Calculated properties

The reaction Hf-O + HBr → Hf-Br + H-O of one molecule with one Hf-O bond in HfSiO4 with an amorphous structure (at one 1.99 Å bond picked for a low transition state, with the attacked Hf bonded to 5 O, and the leaving O to 1 Si and 1 Hf at an angle of 109° to the bond, with the molecule beside it, before it reacts) was studied in r²SCAN+rVV10 (remark: a learned potential made the glass), where its Bader charge on Hf at the site of attack equals 2.60 e, its Bader effective charge of the departing O atom equals -1.46 e, its AIM charge on the bromine atom from the reactant molecule equals -0.23 e and its Bader charge of the transferred hydrogen equals 0.23 e. Within r²SCAN+rVV10, the reaction Hf-O + H2S → Hf-SH + H-O of one molecule with one Hf-O bond in HfO2 with an amorphous structure (at one 2.08 Å bond picked for a low transition state and for a low product, with the attacked Hf bonded to 6 O, and the leaving O to 3 Hf at angles of 106° and 147° to the bond, before the molecule comes) (remark: a learned potential made the glass) is found to have a Bader charge on Hf at the site of attack of 2.65 e and a Bader effective charge of the departing O atom of -1.31 e.